compound & space group & case & theory & remark & result \\
\hline
amorphous InGaZnO4 generated with a cooling rate of 270 K/ps & - & O atom (bonded to 3 In and 1 Ga; 2.86 Å from the defect) at an O vacancy holding two H (charge 0; as two H on metals; the missing O was bonded to 2 In and 1 Ga; nearest metals Ga at 1.8 Å, In at 2.3 Å, Zn at 2.8 Å, In at 2.9 Å and Zn at 3.5 Å) & LAK on r2SCAN geometries & such values missed their lab check; a learned potential made the glass; includes a lasting rearrangement of the glass & quadrupole coupling C_Q of ¹⁷O -1.67 MHz \\
Si on In's site with added H near the interface of amorphous HfO2 on amorphous In2O3 & - & 3.1 Å into the amorphous In2O3 from interface 1 & TASK & one site in one model; the glass itself may hold the carrier; includes a wider rearrangement of the stack; the same calculation in HSE06 missed its lab check & transition level above valence band of amorphous In2O3 (+4/+2) 0.65 eV \\
F⁺ fragment ion production via e⁻ + SiF3(OH) → SiF2(OH) + F⁺ + 2e⁻ in the gas phase & - & - & ωB97M-V//ωB97X-D3(BJ) & not checked against measurements & thermochemical threshold energy at 0 K 24.47 eV \\
conversion of the ring species cyclo[C(C)CHCHCHCH]* to cyclo[C(C)CCHCHCH]* with release of H* onto Ir(211) & - & - & rev-vdW-DF2 & - & C-H distance in the transition state (breaking bond) 1.42 Å; magnitude of the transition state's imaginary frequency (rigid slab) 719 cm-1; net Bader charge on the adsorbate in the transition state -0.42 e; zero-point correction to the forward barrier -0.12 eV \\
one N atom replacing one O atom in amorphous In-Ga-Zn oxide (In:Ga:Zn atomic ratio 3:1:1) & - & charge state 0, bond lengths N–Zn 1.89 and 1.96 Å, N–In 2.14 Å & r²SCAN & a learned potential made the glass & Bader charge of that N -1.12 e \\
single Au atom on freestanding single-vacancy (SV) graphene, one C atom removed & - & - & RPBE on r2SCAN+rVV10 geometries & the same calculation in r2SCAN+rVV10 missed its lab check & binding energy (at its deepest site, against the free atom, positive if bound) 1.68 eV; energy relative to the free atom (at the transition state for passing through) 1.04 eV; energy relative to an adatom on the pristine sheet (at its deepest site) -1.89 eV; energy relative to an adatom on the pristine sheet (at the transition state for passing through) 0.83 eV \\
diffusion of the interstitial Cu along the Σ5 (310)[001] symmetric tilt grain boundary in rock-salt TiN & - & - & r²SCAN & not checked against measurements & migration barrier (along [001]) 2.35 eV; migration barrier (along [1-30]) 2.84 eV; migration barrier in the easiest direction minus the bulk's 1.14 eV; migration barrier in the easiest direction minus the bulk's, plus the segregation energy -4.63 eV \\
amorphous In-Ga-Zn-O (In:Ga:Zn = 2:2:1) & - & O atom (bonded to 2 In and 1 Ga; 2.97 Å from the defect) (the higher in coupling of 2 such) at interstitial H (charge -1; as H on metal; nearest metals In at 1.9 Å, In at 2.0 Å, In at 2.8 Å, In at 3.1 Å and In at 3.4 Å) & HSE06 on r2SCAN geometries & such values missed their lab check; a learned potential made the glass; usually not the lowest form at this charge & quadrupole coupling C_Q of ¹⁷O 5.56 MHz \\
β-Si3N4 & - & point defect Pt_Si, M_tot = 1 μ_B at q = +1, M_tot = 0 μ_B at q = 0 & DD-r2SCAN & a lower electronic state was found; such values missed their lab check & relaxation energy (charge +1, from the geometry of charge 0) 0.62 eV; Huang Rhys factor (charge +1, from the geometry of charge 0) 13; effective phonon energy (charge +1, along the +1/0 configuration coordinate) 37 meV; relaxation energy (charge 0, from the geometry of charge +1) 0.66 eV; Huang Rhys factor (charge 0, from the geometry of charge +1) 13; effective phonon energy (charge 0, along the +1/0 configuration coordinate) 39 meV \\
ZnO & - & (V_Zn–Si_Zn) defect complex, charge +1, spin 1/2, about C1 symmetry, nucleus: Zn with 4 O at 1.93 to 2.01 Å, 2.01 Å from the atom with the most spin & DD-PBE0 on HSE06 geometries & the isotropic part lacks core polarization & isotropic ⁶⁷Zn hyperfine coupling a -17.5 MHz; axial ⁶⁷Zn hyperfine coupling b (A∥ = a + 2b) 2.25 MHz \\
Ruddlesden-Popper Sr3Ti2O7 with 1 La_Sr + 1 Al_Ti in a supercell of 2 formula units & - & lowest arrangement found, stress-free, space group Amm2, the ideal Ruddlesden-Popper cell's axes a ≤ b & PBEsol on r2SCAN+rVV10 geometries & this method missed its lab check & optical permittivity along a 5.19; optical permittivity along b 5.19; optical permittivity along c 5.07 \\
alpha-Al2O3 & R-3c & As on Al's site, neutral, 1e20 defects/cm³ & r2SCAN + T-matrix and Boltzmann transport & this method missed its lab check & mean phonon-defect scattering rate (2 THz) 0.80 ns⁻¹; mean phonon-defect scattering rate (3 THz) 6.1 ns⁻¹; mean phonon-defect scattering rate (4 THz) 52 ns⁻¹; mean phonon-defect scattering rate (6 THz) 160 ns⁻¹; mean phonon-defect scattering rate (8 THz) 150 ns⁻¹; mean phonon-defect scattering rate (12 THz) 140 ns⁻¹ \\